Calculated properties

With r²SCAN+SOC, we obtain for electrons in Ag2SnSe2S (Cmc21) (remark: The undoped crystal's own electrons and holes change the coefficient by 10 μV/K or more up to 10¹⁸ per cm³ at 600 K and up to 10¹⁹ at 900 K, and the second set's often at heavier doping and lower temperature too. Those values hang on the gap, and on giving electrons and holes the same relaxation time. r2SCAN usually makes a gap too narrow. HSE06 gives these bands a gap of 0.80 eV) a Seebeck coefficient α for a doping density of 1e+18/cm³ at 600 K of -183 uV/K, a Seebeck coefficient α for a doping density of 1e+19/cm³ at 600 K of -119 uV/K and a Seebeck coefficient α for a doping density of 1e+20/cm³ at 600 K of -45 uV/K.

Calculations on Y2O2(CN2) (P-3m1) (at 600 K) with r2SCAN yield an ω at 50% κph accumulation of 98 cm^-1 and an ω at 90% κph accumulation of 197 cm^-1.